DFT results

antifluorite Li2S (space group Fm-3m) was studied in PBE+D3(BJ), where its compression modulus equals 47 GPa. When Li2S (Fm-3m) is measured, the bulk modulus is 52 GPa.